Within DFT (r2SCAN), Pd4Cu5B in C2/m, No. 12 is found to have a volume per atom of 12.7 Å³/atom. ZrNb2Tc3 in P4/mmm, No. 123 was studied in DFT (r2SCAN), where its average interband ε₂ between 800 and 2500 nm equals 17. SrCa2Ir in Pnma, No. 62 was studied in DFT (r2SCAN), where its bare intraband plasma frequency ħω_p equals 2.36 eV, its lowest principal unscreened plasma frequency equals 1.86 eV, its lowest-energy plasmon equals 7.31 eV, its plasmonic figure of merit −ε′/ε″ at 633 nm equals 0.22, its percentage of solar radiation absorbed by an opaque slab equals 48 % and its visible transmittance T_vis at a film thickness of 10 nm equals 36 %. KSr2PuO6 in P2_1/c, No. 14 was studied in r2SCAN+U, where its energy above the hull (EAH) equals 0.0 meV per atom and its crystal density equals 5.64 g/cc. Within r2SCAN+rVV10, C8H14O8 in P-1, No. 2 is found to have an elastic modulus c44 of 8.6 GPa, an elastic modulus c55 of 7.7 GPa, an elastic modulus c66 of 12.0 GPa, an elastic modulus c14 of 0.8 GPa, an elastic modulus c15 of 0.3 GPa and an elastic modulus c16 of 3.2 GPa. CaSnF4 in P4/mmm was studied in r2SCAN shifted to the HSE06 gap, where its absorption threshold for vertical transitions at α = 1 μm⁻¹ equals 5.04 eV, its computed onset–gap separation (E_onset − E_gap) equals 0.50 eV, its absorption threshold for vertical transitions at α = 10 μm⁻¹ equals 5.14 eV, its linear absorption coefficient (direct transitions, 589 nm) equals 0.00 per μm and its ideal PCE at 0.5 μm absorber thickness (direct transitions only) equals 0.0 %. CaOs2O6 in P-31m was studied in DFT (r2SCAN), where its energy above the hull (EAH) equals 6 meV per atom, its cohesive energy Ec equals 5.59 eV/atom, its crystal density equals 7.40 g/cc and its E_form (SOC) equals -1.666 eV/atom. Within DFT (r2SCAN), YTiSbO6 in P-31c, No. 163 is found to have a volume per atom of 12.5 Å³/atom. AsSeI in P2_1/c, No. 14 was studied in r2SCAN+rVV10, where its CBM effective mass equals 0.62 m0. Tb4Ir7Ge6 in Im-3m, No. 229 was studied in DFT (r2SCAN), where its imaginary dielectric function ε2 (interband only) at 0.5 eV equals 37, its imaginary dielectric function ε2 (interband only) at 0.75 eV equals 17, its imaginary dielectric function ε2 (interband only) at 1 eV equals 4.7, its imaginary dielectric function ε2 (interband only) at 1.25 eV equals 8.5, its imaginary dielectric function ε2 (interband only) at 1.5 eV equals 11 and its imaginary dielectric function ε2 (interband only) at 2 eV equals 18. Na2SrV4O12 in P4/nbm, No. 125 was studied in DFT (r2SCAN), where its slope of Eg versus pressure equals -11.4 meV/GPa, its computed band gap volume deformation potential equals 0.50 eV, its computed volume deformation potential of the minimum direct band gap equals 0.55 eV and its bulk modulus equals 44.1 GPa. Ba3Lu2O6 in I4/mmm, No. 139 was studied in DFT (r2SCAN), where its effective mass of electrons in the (001) plane equals 0.76 m0. Within DFT (r2SCAN), Sr3Pd3Zn in Cmcm, No. 63 is found to have a volume per atom of 25.0 Å³/atom. Ca2Pt2ZnSn3 in Cm, No. 8 was studied in DFT (r2SCAN), where its tin 5p occupation number per atom equals 3.1 and its tin 5p band centre (filled states only, Fermi level at zero) equals -3.24 eV. Within r2SCAN+rVV10, NaBaLaCl6 in P-31c, No. 163 is found to have a mean net atomic charge of Na from Bader analysis of 0.88 e, a mean net atomic charge of Ba from Bader analysis of 1.65 e, a mean net atomic charge of La from Bader analysis of 2.13 e and a mean net atomic charge of Cl from Bader analysis of -0.78 e. Sc3HfSi8 in Pmm2, No. 25 was studied in DFT (r2SCAN), where its absorption cross section per unit volume of a small sphere in water from 400 to 700 nm equals 13 μm²/μm³ and its absorption cross section per unit volume of a small sphere in water from 700 to 1350 nm equals 5.3 μm²/μm³. Within DFT (r2SCAN), CaCoOS in P63mc is found to have a net magnetization of 0.00 Bohr magnetons per atom. The Mössbauer hyperfine parameters of 121Sb in Na3Sr3Sb2As in P-62m, No. 189 was studied in r2SCAN+rVV10, where its antimony isomer shift referenced to InSb equals 1.52 mm/s, its Sb quadrupole interaction eQV_zz equals 1.13 mm/s, its antimony electric field gradient (Vzz) equals -2.57 ×10²¹ V/m² and its η of the EFG at Sb equals 0.00. Within DFT (r2SCAN), Ca3Ni4Cu2 in C2/m, No. 12 is found to have an average Bader volume of Ca of 14.4 Å3, an average Bader volume of Ni of 19.1 Å3 and an average Bader volume of Cu of 19.2 Å3. Within hybrid DFT (HSE06), Cs2BaUSe4 in P2/m is found to have a computed minimum direct energy gap of 2.45 eV. Y6P5S in C2/m was studied in DFT (r2SCAN), where its imaginary dielectric function ε2 (interband only) at 0.5 eV equals 0.62, its imaginary dielectric function ε2 (interband only) at 0.75 eV equals 0.20, its imaginary dielectric function ε2 (interband only) at 1 eV equals 0.10, its imaginary dielectric function ε2 (interband only) at 1.25 eV equals 0.06, its imaginary dielectric function ε2 (interband only) at 1.5 eV equals 0.36 and its imaginary dielectric function ε2 (interband only) at 2 eV equals 7.0. Within r2SCAN+rVV10, Tl3Y3NpS8 in R-3m is found to have a largest magnetic moment from the spin density integrated over an atomic sphere of 2.93 μ_B. Within DFT (r2SCAN), Nb2Ru5Ge in Pbam, No. 55 is found to have a magnitude of CQ(Ge) of 27.5 MHz and a highest nuclear quadrupole resonance frequency of germanium of 4.28 MHz. LaYPt2Ge4 in Immm, No. 71 was studied in DFT (r2SCAN), where its ε1 at 633 nm equals 5.4 and its Im(ε) at 633 nm equals 18.